Task: estimate the r2SCAN result for CFe2Si2Y2 (C2/m, no. 12).
Answer: EFG tensor eigenvalue Vzz for C -2.83 ×10²¹ V/m² and ηQ(C) 0.45

Q: What does r²SCAN+rVV10 give for CsP2PuS7 (P21/c, no. 14)?
A: The EFG tensor eigenvalue Vzz for Cs is 3.76 ×10²¹ V/m², the ηQ(Cs) is 0.55, the abs(CQ) for Cs is 0.312 MHz and the position of the highest-frequency peak in the cesium NQR spectrum is 0.065 MHz.